Simulation summary

Formula & Symmetry & measured & Theory & Formation energy from the elements [eV atom⁻¹] \\
\hline
fluorite-type LaH$_{2}$ & - & formation enthalpy -190 kJ/mol, or -0.67 eV/atom & SCAN & -0.74 \\
rock-salt SrS & No. 225 & formation enthalpy -473 kJ/mol (298 K) & r2SCAN+rVV10 & -2.49 \\
BaCuSF & No. 129 & - & r2SCANh & -2.34 \\
CrVO4-type InVO$_{4}$ & - & - & MS2 & -2.08 \\
B1 PbSe & - & formation enthalpy -102.9 kJ/mol (298 K) & r2SCAN-L & -0.68 \\
α-FeP$_{4}$ & No. 14 & - & OFR2 & -0.41 \\
anglesite (PbSO$_{4}$) & No. 62 & formation enthalpy -919.94 kJ/mol, or -1.5891 eV/atom (anglesite, 298 K) & RPBE & -1.28 \\
defect chalcopyrite ZnGa$_{2}$S$_{4}$ & - & - & SCAN & -0.85 \\
Re$_{3}$B & No. 63 & - & DFT (LDA) & -0.22 \\
Ag$_{5}$SbS$_{4}$ & No. 36 & - & r2SCAN-L & -0.18 \\
Sr2SnS3F2 & Pnma & - & BEEF-vdW & -2.28 \\
AlH3 & R-3c & formation enthalpy -11.4 kJ/mol & r2SCANh & -0.08 \\
spinel Na$_{2}$WO$_{4}$ & - & formation enthalpy -369 kcal/mol, or -2.29 eV/atom (298 K) & r2SCAN+rVV10, corrected for spin-orbit coupling & -2.35 \\
rutile-type RuO$_{2}$ & - & formation enthalpy -72.8 kcal/mol (298 K) & revPBE & -0.86 \\
KSbSe$_{2}$ & No. 2 & - & BLYP & -0.75 \\
Rb$_{2}$CO$_{3}$ & No. 14 & formation enthalpy -1136 kJ/mol (298 K) & HSE06+D3 & -1.90 \\